First-principles data

- gaseous W(NtBu)2, name: bis(tert-butylimido)tungsten: ωB97M-V//ωB97X-D3(BJ) (remark: not checked against measurements; spin-contaminated) vertical ionisation energy (VIE) 6.77 eV, AIE 6.71 eV, EA (vertical) 1.09 eV, adiabatic electron affinity (AEA) 1.32 eV, VDE (anion) 1.56 eV
- Si₃₀C₁₀O₅₅H₃₀ supercell representing OSG (SiCOH) with 1 terminal methyl per 3 Si, reaction Si-CH3 + H2O → Si-OH + CH4 of one molecule with one Si-CH3 bond, at one 1.83 Å bond picked as typical, with the attacked Si bonded to O at 1.61, O at 1.63, O at 1.65 and C at 1.83 Å, and the leaving C to 3 H and 1 Si at angles of 110°, 111° and 112° to the bond: r²SCAN+rVV10 (remark: this method missed its lab check on reaction energies; the glass is a bond-switching model) ΔG_rxn (25 °C, gas-phase byproduct, each gas at 1 bar) -1.07 eV, ΔG_rxn (400 °C, gas-phase byproduct, each gas at 1 bar) -1.04 eV, ΔG_rxn (900 °C, gas-phase byproduct, each gas at 1 bar) -0.98 eV
- wurtzite GaN in P63mc, Zn on Ga's site next to a vacancy of N, charge +2: r2SCAN meta-GGA (remark: such values missed their lab check, which had only other elements) Ga 2p core-electron binding energy shift ΔCEBE referenced to defect-free bulk (initial-state model, mean of 2 atoms at a distance of 2.9 Å from the defect centre) 1.76 eV, initial-state Ga 2p core-level shift ΔEB with respect to the perfect crystal for the atom at 3.0 Å from the defect centre 1.66 eV, Ga 2p core-electron binding energy shift ΔCEBE referenced to defect-free bulk (initial-state model, mean of 2 atoms at a distance of 3.7 Å from the defect centre) 0.43 eV, Ga 2p core-electron binding energy shift ΔCEBE referenced to defect-free bulk (initial-state model, mean of 2 atoms at a distance of 3.9 Å from the defect centre) 0.46 eV
- polar orthorhombic (Pca21) ZrO2 with Mo on 6.25% of the cation sites and compensating vacancies on 3.12% of the cation sites, stress-free, one quasi-random Zr29Mo2O64 cell, single domain, axis 1 the long one and 3 along the polarization as counted from fluorite: HSE06 hybrid DFT (remark: not checked against measurements) piezoelectric strain constant d33 -3.2 pm/V, piezoelectric strain constant d31 -12.9 pm/V, piezoelectric strain constant d32 -4.3 pm/V, piezoelectric strain constant d15 -10.7 pm/V, piezoelectric strain constant d24 4.2 pm/V, d33,f of a substrate-clamped film along the c axis -6.41 pm/V
- nonpolar orthorhombic Pbcn HfO₂ co-doped with 6.25% V on the cation sublattice and 3.12% N on the anion sublattice, zero pressure, one Hf₃₀V₂O₆₂N₂ SQS: DFT-LDA (remark: not checked against measurements) total energy relative to the ferroelectric orthorhombic phase (Pca21) 92.3 meV per formula unit
- an isolated pair of neutral I and Hg atoms, lowest electronic state found, relative to the separate atoms: scalar-relativistic MP2 (remark: not checked against measurements) energy relative to the separated atoms at R = 1 Å 366.8 eV, energy relative to the separated atoms at R = 1.1 Å 234.5 eV, energy relative to the separated atoms at R = 1.2 Å 151.2 eV, energy relative to the separated atoms at R = 1.3 Å 98.38 eV, energy relative to the separated atoms at R = 1.4 Å 64.56 eV, energy relative to the separated atoms at R = 1.5 Å 42.55 eV
- Hf_Nb defect at the (112̄0) 180° domain wall in R3c LiNbO₃, Y wall, q = -1, defect at rhombohedral fractional coordinates (0.5, 0.5, 0.5) of the non-polar parent, wall area per defect 82 Å²: LDA on r²SCAN+rVV10 geometries (remark: not checked against measurements) domain-wall motion barrier without the defect, for the same wall area 0.141 eV
- the gas-phase dissociation SnMeCl2 → SnMeCl + Cl: PBE0-D3(BJ)//ωB97X-D3(BJ) (remark: not checked against measurements) energy required to break the bond at T = 0 K 2.59 eV